Calculated properties

aqueous conversion of [Y(NH2O)(H2O)6]²⁺ (dodecahedral, singlet, ligand bound by 1 O on N and 1 amine N) to [Y(NH2OH)(OH)(H2O)6]²⁺ (square antiprismatic, singlet, ligand bound by 1 O on N, protonated at amine N), balanced by liquid water; ligand, in any protonation state: hydroxylamine; ωB97M-V/SMD//B3LYP-D4 with 12 explicit outer waters and a learned potential's vibrations (remark: not checked against measurements; unsure by about 10 kJ/mol); standard ΔG at 25 °C: 11.0 kJ/mol
aqueous conversion of [Pt(C2H6NO)(H2O)2]⁺ (square planar, singlet, ligand bound by 1 alcohol O and 1 amine N) to [Pt(C2H7NO)(OH)(H2O)2]⁺ (square planar, singlet, ligand bound by 1 amine N, protonated at alcohol O), balanced by liquid water; ligand, in any protonation state: ethanolamine; r2SCAN-D4/SMD//B3LYP-D4 with no outer waters (remark: not checked against measurements); standard ΔG at 25 °C: 10.2 kJ/mol
aqueous conversion of [Co(C9H6NO)(H2O)4]⁺ (octahedral, quartet, ligand bound by 1 phenolic O and 1 ring N) to [Co(C9H6NO)(H2O)3]⁺ (trigonal bipyramidal, quartet, ligand bound by 1 phenolic O and 1 ring N), balanced by liquid water; ligand, in any protonation state: 8-hydroxyquinolinate; LC-ωPBE-D3(BJ)/SMD//B3LYP-D4 with no outer waters (remark: not checked against measurements); standard ΔG at 25 °C: 6.9 kJ/mol
aqueous conversion of [Ba(C2HO4)(H2O)7]⁺ (tricapped trigonal prismatic, singlet, ligand bound by 2 carboxyl O, protonated at carboxyl O) to [Ba(C2HO4)(H2O)8]⁺ (tricapped trigonal prismatic, singlet, ligand bound by 1 carboxyl O, protonated at carboxyl O), balanced by liquid water; ligand, in any protonation state: oxalate; PBE0-D3(BJ)/SMD//B3LYP-D4 with no outer waters (remark: not checked against measurements); standard ΔG at 25 °C: 19.6 kJ/mol
aqueous conversion of [WF2(OH)3(H2O)]⁻ (octahedral, triplet) to [WF2(OH)3]⁻ (trigonal bipyramidal, triplet), H₂O(l) used to balance the equation; LC-ωPBE-D3(BJ)/SMD//B3LYP-D4 with no outer waters (remark: not checked against measurements); standard ΔG at 25 °C: -2.2 kJ/mol
aqueous conversion of [VO(C6H6O7)(OH)(H2O)] (distorted octahedral, singlet, ligand bound by 1 alcohol O and 2 carboxyl O, protonated at carboxyl O ×2) to [VO(C6H6O7)(OH)(H2O)] (octahedral, singlet, ligand bound by 1 alcohol O and 2 carboxyl O, protonated at carboxyl O ×2), ligand, in any protonation state: citrate; PBE0-D3(BJ)/SMD//B3LYP-D4 with no outer waters (remark: not checked against measurements); standard ΔG at 25 °C: 11.3 kJ/mol
aqueous conversion of [Zr(P2O7)(H2O)6] (square antiprismatic, singlet, ligand bound by 2 phosphoryl O) to [Zr(HP2O7)(OH)(H2O)3] (pentagonal bipyramidal, singlet, ligand bound by 3 phosphoryl O, protonated at phosphoryl O), balanced by liquid water; ligand, in any protonation state: pyrophosphate; r2SCAN-D4/SMD//B3LYP-D4 with no outer waters (remark: not checked against measurements); standard ΔG at 25 °C: -12.0 kJ/mol
the aqueous conversion of [La(C4H3O6)(H2O)6] (tricapped trigonal prismatic, singlet, ligand bound by 1 alcohol O, 1 alcohol OH and 1 carboxyl O, protonated at coordinated alcohol O) to [La(C4H3O6)(H2O)4] (capped trigonal prismatic, singlet, ligand bound by 1 alcohol O, 1 alcohol OH and 1 carboxyl O, protonated at coordinated alcohol O), balanced by liquid water; ligand, in any protonation state: L-tartrate; PBE0-D3(BJ)/SMD//B3LYP-D4 with no outer waters (remark: not checked against measurements); standard ΔG at 25 °C: -4.4 kJ/mol
aqueous conversion of [Cu(C6H5O3)(H2O)4]⁺ (octahedral, doublet, ligand bound by 1 carbonyl O and 1 phenolic O) to [Cu(C6H5O3)(H2O)2]⁺ (square planar, doublet, ligand bound by 1 carbonyl O and 1 phenolic O), balanced by liquid water; ligand, in any protonation state: maltolate; PBE0-D3(BJ)/SMD//B3LYP-D4 with no outer waters (remark: not checked against measurements); standard ΔG at 25 °C: -3.2 kJ/mol
the aqueous conversion of [Ce(C3H6NO2)(H2O)7]²⁺ (capped square antiprismatic, doublet, ligand bound by 1 amine N and 1 carboxyl O) to [Ce(C3H6NO2)(H2O)7]²⁺ (dodecahedral, doublet, ligand bound by 1 carboxyl O), ligand, in any protonation state: L-alaninate; LC-ωPBE-D3(BJ)/SMD//B3LYP-D4 with no outer waters (remark: not checked against measurements); standard ΔG at 25 °C: 13.7 kJ/mol
aqueous conversion of [Ni(NH3)(H2O)5]³⁺ (octahedral, doublet) to [Ni(NH3)(H2O)5]³⁺ (octahedral, quartet); PBE0-D3(BJ)/SMD//B3LYP-D4 with no outer waters (remark: not checked against measurements); standard ΔG at 25 °C: 54.6 kJ/mol
aqueous conversion of [Co(SO4)2(H2O)4]⁻ (octahedral, singlet, ligand bound by 2 sulfuryl O) to [Co(SO4)2(H2O)3]⁻ (octahedral, singlet, ligand bound by 3 sulfuryl O), balanced by liquid water; ligand, in any protonation state: sulfate; LC-ωPBE-D3(BJ)/SMD//B3LYP-D4 with no outer waters (remark: not checked against measurements); standard ΔG at 25 °C: 0.4 kJ/mol